A sulfur substitutional on fluorine in rutile MgF<sub>2</sub> (space group P4<sub>2</sub>/mnm, no. 136) (1 in every 16 substituted) was studied in PBE+D3(BJ) (remark: doubtful: it includes the strain energy of another functional's geometry), where its substitution energy equals 6.36 eV.
Within r2SCAN, a bismuth substitutional on tin (next to 4 Si) in Sn<sub>2</sub>Ge<sub>3</sub>Si<sub>7</sub> (space group P3m1, no. 156) (1 in every 6 substituted) is found to have a substitution energy of 1.21 eV.
A scandium substitutional on yttrium in M-TaYO<sub>4</sub> (1 in every 4 substituted) was studied in PET-OMat-S (machine-learned potential), where its substitution energy equals 1.02 eV.
Within SevenNet-l3i5 (machine-learned potential), a nitrogen substitutional on phosphorus (next to 4 Ga) in Ga<sub>2</sub>InP<sub>2</sub>As (space group P3m1, no. 156) (1 in every 8 substituted) is found to have a substitution energy of 1.94 eV.
Fe substituting for Co in CoNiF4 (space group Cmmm) (1 in 4) was studied in LDA (remark: doubtful: it includes the strain energy of another functional's geometry), where its substitution energy equals -0.92 eV.
A magnesium substitutional on bismuth in a sheet of BiSbSeTe<sub>2</sub> (1 in every 4 substituted) was studied in SevenNet-0 (machine-learned potential), where its substitution energy equals -1.07 eV.
Zn substituting for As in As (space group Cmce) (1 in 24) was studied in PBE+D3(BJ), where its substitution energy equals 0.73 eV.
An iodine substitutional on tellurium (site 1 of 3) in a sheet of ordered Sb<sub>2</sub>S<sub>1.5</sub>Te<sub>1.5</sub> (1 in every 6 substituted) was studied in RPBE (remark: doubtful: it includes the strain energy of another functional's geometry), where its substitution energy equals 0.40 eV.